Within r2SCAN meta-GGA, SiO2 (Cc) (at 9 GPa) is found to have a maximum distance from O to its first-shell neighbors of 1.621 Å and a change in cell volume of -21.22 %.